Calculated properties

1. amorphous SiO2 with 4.1 OH per nm², inhibitor layer of p-toluidine (bound by toluidine + OH* → C7H8N* + H2O), 1.45 nm² cell, 0.7 molecules per nm²: r2SCAN+rVV10 (remark: one patch of a glass that a learned potential made; the slab has a lower form; this layer may not form) highest occupied level of the slab relative to vacuum -5.72 eV, lowest unoccupied state of the slab, referenced to vacuum -1.85 eV
2. a-Si3N4 with 4.3 NH2/nm² and 4.3 NH/nm², etch step (*N)2(*NH)Si(NH2) + HF(g) → (*N)2(*NH)SiF + NH3(g) (HF replacing NH2), Si site, reactant r(Si-N) = 1.71, 1.71, 1.81, 1.85 Å, rupture of the 1.71 Å bond, A_cell = 1.16 nm²: r2SCAN+rVV10 (remark: one patch of a glass that a learned potential made; one site of one small amorphous model; the surface is metastable, as it has a lower form) HOMO level of the slab before the etch step (E_vac = 0) -4.52 eV, slab conduction band minimum (CBM) including surface states, relative to vacuum, before reaction -0.78 eV
3. silicon (001)-2x1 passivated with chlorine except at the sites involved, reaction SiH2Br2(g) → SiH2Br* + Br* (dissociative adsorption) at the two atoms of one dimer (bare Si and bare Si), computational cell spanning 2.36 nm^2: r2SCAN+rVV10 (remark: its k-points omit Γ, so the gap may be too wide) E_HOMO (slab, vs. vacuum, before reaction) -6.06 eV, lowest unoccupied orbital energy of the unreacted slab on the vacuum scale -4.90 eV
4. hydroxylated monoclinic ZrO2(-111), with 2.3 terminal OH, 2.3 bridging OH and 2.3 H2O per nm², etch step *Zr + *OH + HBr(g) → *Zr-Br + H2O(g) (HBr turning OH into H2O), 1.33 nm² cell: r2SCAN+rVV10 HOMO level of the slab before the etch step (E_vac = 0) -6.65 eV, slab conduction band minimum (CBM) including surface states, relative to vacuum, before reaction -2.17 eV, top of the slab's occupied states relative to vacuum at the end of the step, with any evolved gas removed -6.61 eV, bottom of the slab's unoccupied states relative to vacuum at the end of the step, with any evolved gas removed -2.47 eV